Simulation summary

compound & space group & system & method & remark & result \\
\hline
Mg4Sb2O & I4/mmm, #139 & - & HSE06 & - & theoretical smallest direct gap 1.388 eV \\
YAgSe2 & C2/m, #12 & (010) biaxial strain, ε = -1% & HSE12 & - & theoretical band gap 2.89 eV \\
InTiPt6 & P4/mmm, #123 & - & HSE06 & - & theoretical band gap 0.00 eV \\
WMoTiC3 & P-6, #174 & - & HSE06 & - & lowest optical phonon at the zone centre (negative if imaginary) 157.0 cm⁻¹ \\
SiH4 & I-43m, #217 & - & DD-RSH-CAM & - & theoretical smallest direct gap 10.79 eV \\
Cs2HfCl2I4 & C2/m, #12 & - & PBEsol & doubtful & hole mass (harmonic mean over directions) 1.298 m_e \\
YSc2AlN4 & R-3m, #166 & - & AM05 & doubtful: it includes the strain energy of another functional's geometry & formation energy -1.82 eV/atom \\
GaAlB2N4 & R3m & - & PBEsol & - & birefringence (extraordinary less ordinary index) 0.000 \\
Na2BaSrP2 & P-4m2 & - & r2SCAN+D3(BJ) & - & hole mass (harmonic mean over directions) 1.179 m_e \\
BaLaZn2Ga2 & P-3m1, #164 & - & rMS-RPBEl & - & volume 25.8 Å³/atom \\
LaHfNbO6 & P-31c & +0.5% biaxial strain in the (0001) plane & r2SCAN+D3(BJ)-ATM & - & static dielectric constant 29.1 \\
GdScO2 & R-3m, #166 & - & LDA+U & - & net magnetic moment 1.75 μB/atom \\